optB88-vdW//r2SCAN+rVV10 predicts that the reaction [C5H7O2]* + MoF6 → F* + [C5H7O2]MoF5* at a full inhibitor layer of acetylacetone (enol) (bound by Hacac → C5H7O2* + H*; 0.7 per nm²) on amorphous SiO2 with 4.1 OH/nm² (1.45 nm² cell) (remark: not checked against measurements; an unconfirmed saddle; one patch of a glass that a learned potential made; the slab has a lower form) has a ΔE‡ relative to the separated reactants of 0.24 eV and a transition-state energy relative to the adsorbed state of 1.08 eV. rev-vdW-DF2//r2SCAN+rVV10 predicts that the reaction MoOCl4 → MoOCl3* + Cl* at a full inhibitor layer of butanal (bound by butanal → C4H7O* + ½ H2; 4.0 per nm²) on bare W(110) surface (1.48 nm² cell) (remark: not checked against measurements; the inhibitors move aside, over an unknown barrier; the top may be a constrained point on the way into the layer) has a ΔE‡ relative to the separated reactants of -0.76 eV. r2SCAN+rVV10 gives the reaction CoCp(CO)2 → Co(C5H5)(CO)* + CO* (CoCp(CO)2 = dicarbonyl(cyclopentadienyl)cobalt) at a full inhibitor layer of acetylacetone (enol) (bound by Hacac → C5H7O2* + ½ H2; 2.5 per nm²), less one molecule per cell, on bare Ru(0001) surface (1.57 nm² cell) (remark: not checked against measurements; from a constrained structure, not a true saddle) a ΔE‡ relative to the separated reactants of -2.50 eV. ωB97M-V//r2SCAN+rVV10 gives the reaction O-[C3H7Cl2Si]* + MoO2Cl2 → O-MoOCl2(O[C3H7Cl2Si])* at a full inhibitor layer of trichloro(propyl)silane (bound by Si(nPr)Cl3 + H* → SiC3H7Cl2* + HCl; 2.7 per nm²) on amorphous Al2O3 with 7.2 OH per nm² (1.11 nm² cell) (remark: not checked against measurements; an unconfirmed saddle; one patch of a glass that a learned potential made; the slab has a lower form) a ΔE‡ relative to the separated reactants of 0.40 eV and a transition-state energy relative to the adsorbed state of 1.16 eV. rev-vdW-DF2//r2SCAN+rVV10 gives the reaction Hf(NMe2)4 → C8H23HfN4* + H* (by C-H scission; Hf(NMe2)4 = tetrakis(dimethylamido)hafnium) at a full inhibitor layer of trimethoxy(propyl)silane (bound by Si(nPr)(OMe)3 → SiC5H13O2* + CH2O* + ½ H2; 2.0 per nm²), less one molecule per cell, on bare Mo(110) surface (1.54 nm² cell) (remark: not checked against measurements) a ΔE‡ relative to the separated reactants of -0.30 eV, a transition-state energy relative to the adsorbed state of 0.29 eV, an ETS(inhibited) − ETS(uninhibited), each at its best site of 2.52 eV and a ΔE, separated reactants → adsorbed products of -1.33 eV. rev-vdW-DF2//r2SCAN+rVV10 predicts that the reaction [C4H9S]* + Si2Cl6 → Cl* + [C4H9S]Si(SiCl3)Cl2 at a full inhibitor layer of butanethiol (bound by BuSH → C4H9S* + ½ H2; 6.1 per nm²), less one molecule per cell, on bare Cu(111) surface (1.48 nm² cell) (remark: not checked against measurements) has a ΔE‡ relative to the separated reactants of 1.64 eV, a transition-state energy relative to the adsorbed state of 2.18 eV, a ΔE, separated reactants → adsorbed products of 0.16 eV and an overall energy change of reaction from isolated reactants to isolated products of 0.42 eV. r2SCAN+rVV10 gives the reaction [C5H7O2]* + Hf(MeCp)2Me(OMe) → Me* + [C5H7O2]Hf(MeCp)2(OMe) (Hf(MeCp)2Me(OMe) = methoxo(methyl)bis(methylcyclopentadienyl)hafnium) at a full inhibitor layer of acetylacetone (enol) (bound by Hacac + NH2* → C5H7O2* + NH3; 3.4 per nm²), less one molecule per cell, on amorphous Si3N4 surface with 4.3 NH2 nm⁻² and 4.3 NH nm⁻² (1.16 nm² cell) (remark: not checked against measurements; a higher saddle may lie on the way; an unconfirmed saddle; its edge-sharing tetrahedra may be unusually reactive; one patch of a glass that a learned potential made; the slab has a lower form) a ΔE‡ relative to the separated reactants of 2.49 eV and a transition-state energy relative to the adsorbed state of 3.40 eV. r2SCAN+rVV10 predicts that the reaction [CH3O]* + Ru(tmm)(CO)3 → [CH3O]Ru(tmm)(CO)2* + CO (Ru(tmm)(CO)3 = tricarbonyl(trimethylenemethane)ruthenium) at a full inhibitor layer of trimethoxy(propyl)silane (bound by Si(nPr)(OMe)3 → SiC5H13O2* + CH3O*; 1.7 per nm²), less one molecule per cell, on pristine TiN(100) (1.78 nm² cell) (remark: not checked against measurements; a spectator ligand has slipped on or left its metal; from a constrained structure, not a true saddle) has a ΔE‡ relative to the separated reactants of 0.36 eV and a transition-state energy relative to the adsorbed state of 2.05 eV. optB88-vdW//r2SCAN+rVV10 predicts that the reaction MoO2Cl2 → MoOCl2* + O* at a full inhibitor layer of acetylacetone (enol) (bound by Hacac → C5H7O2* + ½ H2; 2.7 per nm²), less one molecule per cell, on bare Co(0001) surface (1.47 nm² cell) (remark: not checked against measurements; from a constrained structure, not a true saddle) has a ΔE‡ relative to the separated reactants of -1.63 eV, a transition-state energy relative to the adsorbed state of 0.50 eV and an ETS(inhibited) − ETS(uninhibited), each at its best site of -0.12 eV. optB88-vdW//r2SCAN+rVV10 predicts that the reaction Hf(NMe2)4 → HfC8H24N4(H)* (in which the surface's O-H bond parts, with what it took from the surface in brackets; Hf(NMe2)4 = tetrakis(dimethylamido)hafnium) at a full inhibitor layer of CF3COOH (bound by CF3COOH + OH* → C2O2F3* + H2O; 4.2 per nm²), less one molecule per cell, on amorphous HfO2 with 6.7 OH per nm² (1.19 nm² cell) (remark: not checked against measurements; from a constrained structure, not a true saddle; one patch of a glass that a learned potential made) has a ΔE‡ relative to the separated reactants of -1.07 eV, a transition-state energy relative to the adsorbed state of 0.13 eV and an ETS(inhibited) − ETS(uninhibited), each at its best site of 1.21 eV. HSE06-D3(BJ)//r2SCAN+rVV10 predicts that the reaction MoCl5 → MoCl4* + Cl* at a full inhibitor layer of bis(dimethylamino)dimethylsilane (bound by SiMe2(NMe2)2 + H* → SiC4H12N* + C2H7N; 2.0 per nm²) on amorphous TiO2 with 4.1 OH per nm² (1.46 nm² cell) (remark: not checked against measurements; its electronic state is in doubt; one patch of a glass that a learned potential made) has a ΔE‡ relative to the separated reactants of -0.66 eV and an ETS(inhibited) − ETS(uninhibited), each at its best site of 0.91 eV. rev-vdW-DF2//r2SCAN+rVV10 gives the reaction [C4H9S]* + HfCl4 → Cl* + [C4H9S]HfCl3* at a full inhibitor layer of butanethiol (bound by BuSH + OH* → C4H9S* + H2O; 3.1 per nm²), less one molecule per cell, on amorphous Ta2O5 with 4.7 OH/nm² (1.27 nm² cell) (remark: not checked against measurements; an unconfirmed saddle; one patch of a glass that a learned potential made; the slab has a lower form) a ΔE‡ relative to the separated reactants of -0.82 eV and a transition-state energy relative to the adsorbed state of 0.75 eV. rev-vdW-DF2 on r2SCAN+rVV10 geometries predicts that the reaction Si-O + NH3 → Si-NH2 + H-O of one molecule with one Si-O bond in OSG network (SiCOH) of composition Si27C18O45H54 with 1.5 silicon atoms per CH3 group (at one 1.64 Å bond picked for a low transition state, with the attacked Si bonded to 3 O and 1 C, and the leaving O to 2 Si at an angle of 130° to the bond) (remark: barely checked against measurements; the glass is a bond-switching model; probably about 0.2 eV too low, to judge by coupled cluster on molecules) has a ΔE‡ (relative to the separated gas molecule and glass) of 0.93 eV and a barrier height from the molecule's lowest-energy configuration adjacent to the bond of 1.07 eV.